According to GGA-PBEsol, monoclinic Mo1 Nb2 S8 Ti1 in Pm, monoclinic has a formation energy from the elements of -0.93 eV/atom.
At the PBE+D2 level, cubic C1 Ge3 Si4 in P-43m, cubic shows a formation energy from the elements of 0.19 eV/atom.
According to GGA-PBEsol, monoclinic Ga1 In1 N6 Sc4 in Cm, monoclinic has a formation energy from the elements of -1.31 eV/atom.
At the GGA-PBEsol level, monoclinic Au1 Hf4 Zn1 in C2/m, monoclinic shows a formation energy from the elements of -0.33 eV/atom.
According to SevenNet-0 (machine-learned potential), a 2D slab of Bi3 S4 Sb3 Se5 has a formation energy from the elements of -0.32 eV/atom.
According to MACE-MPA-0+D3(BJ) (machine-learned potential), rutile TiO2 in P42/mnm has a formation energy from the elements of -3.22 eV/atom. When it is measured, the formation enthalpy is -945 kJ/mol (rutile, 298 K).
At the GGA-PBE level, Y2AlGaO6 in R3 (remark: doubtful: it includes the strain energy of another functional's geometry) shows a formation energy from the elements of -2.94 eV/atom.
At the DFT-LDA level, tetragonal Ba6 Ge1 O10 Si1 in I-42m, tetragonal (remark: doubtful: it includes the strain energy of another functional's geometry) shows a formation energy from the elements of -3.00 eV/atom.
According to MACE-MPA-0 (machine-learned potential), Sn2Si6Ge5C3 in C2 (remark: doubtful: it relaxed to a cell whose proportions differ from the given one's by over 8%) has a formation energy from the elements of 0.35 eV/atom.
According to GGA-PBE, sinoite (Si2N2O) has a formation energy from the elements of -1.61 eV/atom. When it is measured, the formation enthalpy is -887.5 kJ/mol (sinoite, 298.15 K).
At the PBE+D3(BJ) level, monoclinic Ga1 In1 Se2 in Pm, monoclinic shows a formation energy from the elements of -0.50 eV/atom.
At the r²SCAN+D3(BJ) level, monoclinic Bi1 S1 Sb3 Se2 Te3 in Cm, monoclinic (remark: doubtful: it includes the strain energy of another functional's geometry) shows a formation energy from the elements of -0.16 eV/atom.